Calculated properties

| Compound | Case | Theory | Remark | Reaction energy with each species adsorbed separately [eV] |
|---|---|---|---|---|
| the reaction CH3CH2I* → CH3CHI* + H* on Ru(0001) precovered with 1.3 hfac per nm² | 1.59 nm² cell, hfac: hexafluoroacetylacetonate | RPBE//rev-vdW-DF2 | not checked against measurements | 0.25 |